DFT results

HfRb<sub>4</sub>Te<sub>4</sub>(110) slab in I-42m, tetragonal, 10.5-Å-thick slab
functional: DFT-r2SCAN
surface energy γ: 0.21 J/m²

Hf4NiAl in P4/mcc, (101) surface, 8.1 Å film
functional: DFT-HSE06
remark: doubtful: it includes the strain energy of another functional's geometry
surface energy γ: 1.86 J/m²

Cu<sub>2</sub>Ni(0001) slab in P-3m1, trigonal, 6.1-Å-thick slab
functional: r2SCAN+rVV10
surface energy γ: 1.96 J/m²

MgCa<sub>2</sub>O<sub>3</sub>(11-20) slab in P-3m1, trigonal, 9.7-Å-thick slab
functional: r2SCAN+D3(BJ)
surface energy γ: 1.86 J/m²

ordered In<sub>0.5</sub>Al<sub>0.5</sub>P<sub>0.75</sub>As<sub>0.25</sub>(11-20) slab in P3m1, trigonal, 4.0-Å-thick slab
functional: DFT-HSE06
surface energy γ: 0.57 J/m²

Mg3Y2Au4 in P-3m1, (10-10) surface, 16.4 Å film
functional: DFT (LDA)
remark: doubtful: it includes the strain energy of another functional's geometry
surface energy γ: 1.11 J/m²

Ti<sub>3</sub>Al (trititanium aluminide) in Pmmn, orthorhombic, (001) slab, 10.1-Å-thick slab
functional: DFT-PBEsol
surface energy γ: 2.20 J/m²

Au<sub>2</sub>Nb(001) slab in Cmcm, orthorhombic, 4.8-Å-thick slab
functional: SOGGA
remark: doubtful: it includes the strain energy of another functional's geometry
surface energy γ: 1.37 J/m²

rhombohedral praseodymium aluminate(11-20) slab, 5.3-Å-thick slab
functional: DFT-PBEsol
surface energy γ: 1.28 J/m²

IrBa(11-20) slab in P6<sub>3</sub>/mmc, hexagonal, 10.9-Å-thick slab
functional: r2SCAN+SOC
remark: doubtful: it includes the strain energy of another functional's geometry
surface energy γ: 0.69 J/m²

ZnNiY<sub>2</sub>(110) slab in P4/mmm, tetragonal, 12.1-Å-thick slab
functional: HISS
remark: doubtful: it includes the strain energy of another functional's geometry
surface energy γ: 1.19 J/m²

ordered Hf<sub>0.5</sub>Zr<sub>1.5</sub>S<sub>3</sub>(010) slab in C2/m, monoclinic, 16.0-Å-thick slab
functional: SevenNet-l3i5 (machine-learned potential)
surface energy γ: 0.47 J/m²

CuAgSb(100) slab in P4/nmm, tetragonal, 12.5-Å-thick slab
functional: DFT-PBEsol
surface energy γ: 0.81 J/m²

Cu<sub>7</sub>Rh<sub>3</sub>(100) slab in C2/m, monoclinic, 12.9-Å-thick slab
functional: DFT-HSE06
remark: doubtful: it includes the strain energy of another functional's geometry
surface energy γ: 2.04 J/m²

SnAu<sub>8</sub>(001) slab in I4/mmm, tetragonal, 4.1-Å-thick slab
functional: DFT-PBEsol
surface energy γ: 1.07 J/m²

Al<sub>4</sub>Ta<sub>2</sub>Zr(101) slab in I4/mmm, tetragonal, 12.6-Å-thick slab
functional: r2SCAN+SOC
surface energy γ: 2.05 J/m²